Relaxed structures from a DFT study of F on N's site at the perfect basal screw dislocation in GaN (P63mc)

They can include metastable forms and reference structures, such as a clean host or a free molecule. Learned potentials proposed many of the starting structures, and made any amorphous part.

The defect in the dipole's cell (FGa288N287), relaxed in r2SCAN:
576
Lattice="16.6421 -15.5336 1.5917 16.5744 15.5336 -1.592 0 0 12.7345" pbc="T T T"
N 23.259 7.481 -0.647
Ga 10.365 8.088 -0.643
Ga 23.245 5.551 -0.517
N 12.206 7.452 -0.485
Ga 21.418 8.109 -0.497
N 21.432 10.056 -0.488
Ga 12.21 10.673 -0.509
N 21.415 4.888 -0.369
Ga 12.22 5.501 -0.421
N 17.737 7.459 -0.4
Ga 15.896 8.093 -0.402
N 15.9 10.043 -0.414
Ga 17.738 10.683 -0.401
N 15.904 4.864 -0.309
Ga 17.738 5.51 -0.311
N 17.736 12.633 -0.332
Ga 15.896 13.267 -0.318
N 12.205 2.26 -0.182
Ga 21.337 2.939 -0.159
N 17.725 2.275 -0.117
Ga 15.891 2.914 -0.137
N 15.93 -0.319 0.141
Ga 17.759 0.326 0.119
N 21.435 -0.316 0.219
Ga 12.241 0.315 0.184
N 3.864 2.275 0.198
Ga 29.772 2.92 0.187
N 17.771 -2.903 0.321
Ga 15.931 -2.269 0.3
Ga 23.242 0.343 0.317
N 12.246 -2.923 0.394
Ga 21.458 -2.269 0.415
N 10.431 -0.327 0.38
Ga 10.415 -2.271 0.537
N 25.986 2.246 0.503
Ga 23.31 -4.845 0.639
N 23.297 -2.888 0.608
Ga 7.613 2.902 0.554
N 7.615 4.852 0.602
N 10.402 -5.506 0.664
Ga 26.032 5.538 0.703
N 27.012 -5.493 0.91
Ga 6.7 -4.846 0.948
N 9.432 7.442 0.935
Ga 24.195 8.113 0.922
N 6.692 -2.892 0.968
Ga 27.021 -2.267 1.011
N 24.213 4.876 1.039
Ga 9.445 5.489 0.955
N 27.036 -0.325 1.137
N 20.496 7.47 1.112
Ga 13.135 8.086 1.114
N 13.139 10.034 1.088
Ga 20.503 10.686 1.121
N 28.854 -2.914 1.171
Ga 4.856 -2.269 1.173
N 9.395 2.246 1.241
Ga 24.212 2.92 1.173
N 13.148 4.858 1.195
Ga 20.489 5.525 1.224
N 14.975 7.453 1.191
Ga 18.656 8.1 1.186
N 18.663 10.049 1.184
Ga 14.976 10.675 1.18
Ga 6.648 0.35 1.314
N 18.658 4.873 1.292
Ga 14.981 5.502 1.268
N 14.978 12.624 1.259
Ga 18.66 13.269 1.268
N 4.841 -0.318 1.383
N 32.539 -0.316 1.426
Ga 28.845 0.322 1.372
Ga 13.135 2.911 1.4
Ga 1.152 0.328 1.464
N 14.968 2.269 1.469
N 20.443 2.275 1.451
Ga 18.626 2.923 1.466
N 15.009 -13.264 1.705
Ga 18.684 -12.611 1.737
N 18.677 -0.318 1.74
Ga 15 0.32 1.716
N 13.176 -0.325 1.791
Ga 20.5 0.334 1.766
N 28.824 2.272 1.758
Ga 4.799 2.926 1.83
N 18.701 -10.661 1.902
Ga 15.025 -10.025 1.917
N 15.01 -2.909 1.909
Ga 18.689 -2.268 1.908
N 13.188 -10.667 1.991
Ga 20.538 -10.021 1.989
N 15.011 -8.077 1.992
Ga 18.696 -7.438 2.002
N 18.698 -5.488 1.996
Ga 15.012 -4.857 1.995
N 20.527 -2.903 2.005
Ga 13.171 -2.274 1.958
N 24.278 -0.304 2.009
Ga 9.447 0.318 1.963
N 6.593 2.242 2.018
Ga 27.004 2.927 2.031
N 20.536 -8.072 2.086
Ga 13.173 -7.438 2.068
N 13.173 -5.493 2.082
Ga 20.539 -4.855 2.065
N 9.465 -2.905 2.172
Ga 24.246 -2.256 2.21
N 27.005 4.873 2.224
Ga 6.665 5.487 2.183
N 9.456 -8.06 2.266
Ga 24.236 -7.45 2.288
N 24.241 -5.496 2.251
Ga 9.475 -4.854 2.27
N 7.632 -5.474 2.526
Ga 26.079 -4.858 2.489
N 23.263 7.453 2.53
Ga 10.366 8.078 2.54
N 26.069 -2.908 2.56
Ga 7.641 -2.255 2.55
N 10.389 4.849 2.59
Ga 23.266 5.5 2.644
Ga 26.054 0.332 2.731
N 12.208 7.447 2.699
Ga 21.427 8.1 2.69
N 21.434 10.052 2.697
Ga 12.211 10.664 2.674
N 3.924 -2.897 2.766
Ga 29.781 -2.273 2.79
N 7.688 -0.311 2.757
N 23.201 2.251 2.843
Ga 10.379 2.906 2.831
N 21.427 4.878 2.808
Ga 12.22 5.497 2.763
N 17.737 7.459 2.786
Ga 15.897 8.091 2.783
N 15.902 10.04 2.77
Ga 17.74 10.681 2.785
N 29.792 -0.323 2.94
N 15.902 4.863 2.876
Ga 17.736 5.51 2.877
N 17.741 12.63 2.852
Ga 15.902 13.264 2.867
N 2.083 -0.314 3.03
Ga 3.906 0.34 3.022
Ga 31.616 0.32 3.038
N 12.205 2.26 3.003
Ga 21.402 2.926 2.991
N 17.714 2.273 3.075
Ga 15.885 2.914 3.051
N 17.767 -13.259 3.307
Ga 15.941 -12.617 3.313
N 15.924 -0.32 3.328
Ga 17.751 0.325 3.308
N 21.443 -0.321 3.395
Ga 12.241 0.315 3.369
N 3.868 2.275 3.382
Ga 29.775 2.914 3.355
N 15.946 -10.668 3.492
Ga 17.781 -10.023 3.502
N 17.768 -2.904 3.509
Ga 15.929 -2.269 3.487
Ga 23.257 0.341 3.481
N 25.999 2.24 3.531
N 21.465 -10.657 3.583
Ga 12.262 -10.021 3.613
N 17.775 -8.074 3.588
Ga 15.936 -7.44 3.584
N 15.935 -5.491 3.589
Ga 17.774 -4.854 3.581
N 12.248 -2.916 3.579
Ga 21.46 -2.273 3.596
N 10.43 -0.325 3.565
N 12.243 -8.074 3.667
Ga 21.466 -7.444 3.693
N 21.468 -5.492 3.672
Ga 12.247 -4.861 3.681
Ga 10.414 -2.269 3.723
Ga 7.611 2.902 3.739
Ga 10.404 -7.436 3.839
Ga 23.308 -4.854 3.821
N 23.295 -2.901 3.786
N 7.614 4.851 3.787
N 23.303 -8.093 3.859
N 10.407 -5.489 3.852
Ga 26.052 5.506 3.857
N 27.014 -5.507 4.092
Ga 6.698 -4.838 4.139
Ga 9.445 5.488 4.141
N 9.432 7.44 4.121
Ga 24.2 8.093 4.096
N 6.691 -2.886 4.155
Ga 27.022 -2.276 4.189
N 24.228 4.85 4.214
N 27.043 -0.336 4.293
Ga 24.244 2.89 4.314
N 20.499 7.463 4.295
Ga 13.135 8.082 4.298
N 13.142 10.028 4.271
Ga 20.504 10.682 4.305
N 28.857 -2.924 4.353
Ga 4.854 -2.267 4.359
N 9.393 2.247 4.426
N 13.147 4.857 4.381
Ga 20.5 5.514 4.401
N 14.976 7.451 4.376
Ga 18.66 8.096 4.371
N 18.664 10.046 4.37
Ga 14.979 10.671 4.363
N 14.985 12.618 4.441
Ga 28.853 0.307 4.547
Ga 6.646 0.35 4.5
N 18.664 4.871 4.473
Ga 14.981 5.501 4.454
Ga 18.659 13.268 4.455
N 4.839 -0.317 4.569
N 32.551 -0.321 4.608
Ga 1.159 0.328 4.648
N 20.467 2.273 4.611
Ga 13.134 2.91 4.587
Ga 18.644 2.919 4.64
N 14.966 2.268 4.657
N 15.024 -13.265 4.886
Ga 18.69 -12.611 4.922
N 18.684 -0.318 4.922
Ga 14.999 0.32 4.903
Ga 20.51 0.333 4.944
N 28.84 2.254 4.916
N 13.175 -0.325 4.978
Ga 4.796 2.926 5.017
N 18.703 -10.66 5.088
Ga 15.027 -10.027 5.1
N 15.009 -2.91 5.095
Ga 13.171 -2.274 5.146
Ga 18.692 -2.268 5.092
Ga 9.446 0.319 5.148
Ga 27.027 2.924 5.077
N 13.195 -10.672 5.17
Ga 20.539 -10.021 5.175
N 15.014 -8.078 5.176
Ga 18.697 -7.438 5.188
N 18.698 -5.489 5.181
Ga 15.012 -4.858 5.181
Ga 20.54 -4.857 5.249
N 20.53 -2.905 5.188
N 24.276 -0.323 5.172
N 6.592 2.242 5.203
N 20.537 -8.073 5.271
Ga 13.174 -7.443 5.252
N 13.174 -5.497 5.267
N 9.462 -8.08 5.441
N 24.238 -5.502 5.434
N 9.464 -2.907 5.358
Ga 24.246 -2.268 5.384
N 27.018 4.858 5.384
Ga 6.665 5.488 5.369
Ga 24.235 -7.454 5.472
Ga 9.473 -4.857 5.459
N 7.633 -5.487 5.706
Ga 26.078 -4.871 5.667
N 26.066 -2.929 5.729
Ga 7.641 -2.255 5.737
N 23.269 7.44 5.707
Ga 10.366 8.082 5.727
N 10.389 4.849 5.775
Ga 23.277 5.485 5.81
N 7.687 -0.311 5.942
Ga 26.058 0.317 5.87
Ga 12.22 5.499 5.948
N 12.207 7.449 5.885
Ga 21.433 8.092 5.871
N 21.437 10.045 5.881
Ga 12.217 10.658 5.859
N 3.924 -2.9 5.951
Ga 29.789 -2.283 5.97
N 23.192 2.234 6.017
Ga 10.378 2.907 6.016
N 21.432 4.873 5.989
N 17.738 7.457 5.968
Ga 15.897 8.09 5.968
N 15.9 10.039 5.957
Ga 17.738 10.681 5.969
N 17.736 12.631 6.038
N 29.816 -0.338 6.107
N 15.905 4.862 6.059
Ga 17.74 5.507 6.057
Ga 15.895 13.264 6.053
N 2.079 -0.315 6.22
Ga 3.903 0.34 6.21
Ga 31.627 0.319 6.215
N 12.203 2.26 6.188
Ga 15.893 2.913 6.233
Ga 21.405 2.921 6.161
N 17.726 2.272 6.253
N 17.775 -13.26 6.491
Ga 15.948 -12.617 6.494
N 15.929 -0.32 6.512
Ga 17.759 0.324 6.491
N 25.979 2.238 6.522
Ga 29.777 2.907 6.516
N 21.447 -0.326 6.573
Ga 12.24 0.315 6.554
Ga 23.265 0.331 6.647
N 3.863 2.275 6.569
N 15.946 -10.667 6.678
Ga 17.78 -10.024 6.688
N 17.77 -2.904 6.693
Ga 15.931 -2.27 6.671
N 10.43 -0.327 6.75
N 21.465 -10.658 6.769
Ga 12.267 -10.03 6.79
N 12.245 -8.082 6.848
N 17.775 -8.075 6.774
Ga 15.934 -7.443 6.77
N 15.935 -5.494 6.774
Ga 17.774 -4.855 6.766
N 12.246 -2.925 6.764
Ga 21.465 -2.275 6.778
Ga 21.467 -7.442 6.878
N 21.471 -5.49 6.857
Ga 12.244 -4.874 6.868
Ga 10.414 -2.272 6.908
Ga 7.611 2.902 6.924
N 23.304 -8.092 7.046
Ga 10.401 -7.465 7.024
N 10.404 -5.509 7.037
Ga 23.312 -4.85 7.006
N 23.302 -2.897 6.972
N 7.615 4.852 6.971
Ga 26.07 5.429 7.046
N 27.014 -5.501 7.28
Ga 6.702 -4.849 7.321
N 6.692 -2.894 7.339
Ga 27.033 -2.305 7.346
Ga 9.444 5.49 7.325
N 9.432 7.443 7.306
Ga 24.211 8.073 7.274
N 27.087 -0.398 7.39
Ga 24.264 2.889 7.446
N 24.223 4.839 7.394
N 28.87 -2.937 7.536
Ga 4.856 -2.27 7.543
N 20.5 7.459 7.476
Ga 13.134 8.086 7.486
N 13.137 10.034 7.465
Ga 14.974 10.675 7.549
Ga 20.505 10.681 7.486
N 9.393 2.246 7.61
N 13.148 4.858 7.565
Ga 14.982 5.502 7.636
Ga 20.5 5.511 7.577
N 14.975 7.452 7.56
Ga 18.661 8.095 7.552
N 18.665 10.045 7.553
N 14.972 12.624 7.629
Ga 18.659 13.268 7.638
Ga 6.647 0.35 7.683
Ga 28.876 0.288 7.703
N 18.665 4.868 7.656
N 4.84 -0.319 7.753
N 32.535 -0.319 7.804
Ga 1.147 0.327 7.837
N 14.969 2.268 7.838
N 20.475 2.266 7.789
Ga 13.136 2.911 7.769
Ga 18.649 2.917 7.822
N 15.033 -13.267 8.061
Ga 18.682 -12.613 8.112
N 18.693 -0.317 8.107
Ga 15.001 0.319 8.085
Ga 20.524 0.325 8.126
N 28.883 2.23 8.066
N 13.176 -0.327 8.16
Ga 26.975 2.628 8.24
Ga 4.797 2.926 8.2
N 18.701 -10.662 8.274
Ga 15.018 -10.034 8.287
N 15.008 -2.914 8.278
Ga 13.171 -2.276 8.328
Ga 18.696 -2.268 8.276
N 24.299 -0.3 8.34
Ga 9.446 0.318 8.331
N 13.186 -10.682 8.354
Ga 20.537 -10.021 8.36
N 15.01 -8.084 8.361
Ga 13.164 -7.466 8.442
Ga 18.698 -7.438 8.373
N 18.701 -5.487 8.365
Ga 15.008 -4.865 8.365
Ga 20.543 -4.852 8.434
N 20.536 -2.899 8.375
N 6.592 2.241 8.387
N 20.537 -8.072 8.456
N 13.171 -5.513 8.454
N 9.464 -2.913 8.541
N 9.47 -8.133 8.629
N 24.245 -5.492 8.62
Ga 9.474 -4.863 8.64
Ga 24.261 -2.243 8.564
N 26.968 4.684 8.597
Ga 6.666 5.491 8.552
Ga 24.238 -7.447 8.657
N 7.638 -5.503 8.888
Ga 26.083 -4.851 8.857
N 26.079 -2.9 8.92
Ga 7.642 -2.258 8.919
Ga 26.147 0.408 8.922
N 23.265 7.446 8.886
Ga 10.365 8.087 8.91
N 10.39 4.849 8.958
Ga 23.262 5.498 8.982
Ga 12.202 10.681 9.043
N 3.923 -2.901 9.133
N 7.688 -0.314 9.125
Ga 12.22 5.5 9.131
N 12.205 7.45 9.068
Ga 21.43 8.096 9.051
N 15.9 10.042 9.14
N 21.436 10.046 9.063
Ga 29.773 -2.277 9.16
N 23.253 2.263 9.237
Ga 10.379 2.907 9.199
N 15.905 4.863 9.243
N 21.426 4.868 9.17
Ga 17.74 5.507 9.239
N 17.737 7.457 9.151
Ga 15.897 8.092 9.151
Ga 17.738 10.681 9.151
N 17.734 12.632 9.221
Ga 15.894 13.267 9.235
N 29.77 -0.327 9.321
Ga 21.403 2.915 9.33
N 2.079 -0.316 9.403
Ga 3.903 0.339 9.392
Ga 31.595 0.32 9.41
N 12.205 2.26 9.37
N 17.726 2.272 9.433
Ga 15.893 2.914 9.415
N 17.757 -13.26 9.681
Ga 15.921 -12.625 9.687
N 15.931 -0.32 9.694
Ga 12.241 0.315 9.736
Ga 17.761 0.325 9.672
Ga 29.71 2.906 9.713
N 21.479 -0.306 9.762
Ga 23.318 0.349 9.834
N 3.862 2.275 9.751
N 15.939 -10.674 9.864
Ga 17.775 -10.027 9.871
Ga 17.775 -4.854 9.948
N 12.245 -2.925 9.946
N 17.771 -2.903 9.875
Ga 15.931 -2.271 9.853
N 10.43 -0.328 9.932
N 21.466 -10.657 9.952
Ga 12.215 -10.098 9.976
N 12.226 -8.127 10.035
N 17.773 -8.077 9.956
Ga 15.933 -7.445 9.952
N 15.936 -5.495 9.957
N 21.476 -5.485 10.04
Ga 12.241 -4.873 10.046
Ga 21.474 -2.26 9.961
Ga 21.469 -7.439 10.061
Ga 10.414 -2.272 10.09
Ga 7.612 2.903 10.106
N 23.305 -8.089 10.228
Ga 10.395 -7.472 10.201
N 10.403 -5.516 10.218
Ga 23.315 -4.838 10.189
N 23.313 -2.88 10.156
N 7.615 4.852 10.153
Ga 26.038 5.431 10.208
N 27.01 -5.496 10.465
Ga 6.704 -4.854 10.5
N 6.693 -2.898 10.52
Ga 27 -2.221 10.548
Ga 9.445 5.492 10.507
N 9.431 7.444 10.488
Ga 24.203 8.076 10.457
F 25.692 2.506 10.644
N 24.168 4.907 10.607
N 13.135 10.041 10.638
N 28.833 -2.9 10.724
Ga 4.856 -2.271 10.724
N 26.989 -0.258 10.666
N 13.148 4.858 10.747
N 14.973 7.454 10.742
N 20.501 7.463 10.659
Ga 13.133 8.091 10.665
Ga 18.659 8.097 10.735
N 18.664 10.047 10.735
Ga 14.972 10.68 10.73
Ga 20.503 10.685 10.668
N 9.394 2.246 10.792
Ga 23.887 3.028 10.844
N 18.663 4.871 10.839
Ga 14.981 5.504 10.819
Ga 20.498 5.514 10.762
N 14.969 12.63 10.809
Ga 18.659 13.27 10.819
N 4.841 -0.319 10.935
Ga 6.647 0.35 10.865
Ga 28.809 0.327 10.917
N 32.535 -0.316 10.981
Ga 1.147 0.329 11.016
N 14.969 2.268 11.02
N 20.477 2.281 10.978
Ga 13.136 2.911 10.951
Ga 18.645 2.92 11.003
N 14.982 -13.264 11.266
Ga 18.682 -12.612 11.292
N 13.176 -0.327 11.342
N 18.695 -0.313 11.287
Ga 15.001 0.319 11.267
Ga 20.525 0.338 11.303
N 28.754 2.286 11.323
Ga 4.798 2.926 11.382
N 13.173 -10.684 11.547
N 18.701 -10.662 11.456
Ga 15.009 -10.036 11.464
Ga 20.537 -10.02 11.541
N 15.006 -8.085 11.542
N 18.702 -5.487 11.547
Ga 15.008 -4.862 11.545
N 15.008 -2.912 11.46
Ga 13.171 -2.276 11.509
Ga 18.697 -2.265 11.457
Ga 9.447 0.318 11.514
N 20.537 -8.071 11.637
Ga 13.164 -7.458 11.607
Ga 18.697 -7.438 11.554
N 13.171 -5.508 11.629
Ga 20.543 -4.851 11.614
N 20.537 -2.898 11.552
N 24.271 -0.28 11.584
N 6.593 2.241 11.569
N 9.464 -2.911 11.723
Ga 6.666 5.49 11.734
N 9.461 -8.131 11.805
Ga 24.238 -7.444 11.84
N 24.244 -5.487 11.803
Ga 9.472 -4.862 11.819
Ga 24.244 -2.24 11.763
N 26.997 4.922 11.811
Ga 27.061 3.032 11.853
Ga 26.08 -4.841 12.038
N 7.636 -5.5 12.072
N 26.07 -2.886 12.109
Ga 7.642 -2.257 12.1
N 10.39 4.849 12.14
N 3.923 -2.898 12.315
Ga 29.771 -2.261 12.338
N 7.688 -0.313 12.307
Ga 26.04 0.328 12.304
Ga 10.38 2.907 12.381
N 29.772 -0.306 12.489
N 23.133 2.272 12.471
N 2.079 -0.314 12.582
Ga 3.904 0.34 12.573
Ga 31.604 0.319 12.587
N 17.757 -13.258 12.86
Ga 15.926 -12.617 12.86
N 15.938 -10.668 13.042
N 21.466 -10.657 13.134
Ga 17.775 -10.025 13.052
N 17.772 -8.075 13.138
Ga 15.931 -7.442 13.132
N 15.935 -5.493 13.138
Ga 17.774 -4.854 13.129
Ga 12.269 -10.008 13.162
N 12.243 -8.07 13.219
Ga 21.467 -7.44 13.244
N 21.471 -5.487 13.223
Ga 12.243 -4.871 13.227
N 23.304 -8.09 13.41
Ga 10.394 -7.459 13.377
